First-principles data

Formula & System & Theory & Remark & Molecular E_ads, negative for exothermic adsorption [eV] \\
\hline
product state of O-H* + Mo(C6H6)2 → O-Mo(C6H6)(C6H6·H)* on amorphous Ta2O5 with 4.7 OH per nm² & H2 adsorbed, 1.27 nm² cell & r2SCAN+rVV10 & not checked against measurements; one patch of a glass that a learned potential made; the slab has a lower form & -0.07 \\